DFT results

AgAl(SeO4)2 (C2/m, no. 12) was studied in DFT-r2SCAN, where its C11 equals 99.4 GPa, its C12 equals 54.0 GPa, its C13 equals 27.6 GPa, its C22 equals 206 GPa, its C23 equals 39.9 GPa and its C33 equals 66.2 GPa.
Ca3Pd4Bi8 (Pbam, no. 55) was studied in r2SCAN+rVV10, where its reflectivity at 450 nm equals 50 %, its reflectivity at 550 nm equals 58 %, its reflectivity at 633 nm equals 61 % and its reflectivity at 650 nm equals 61 %.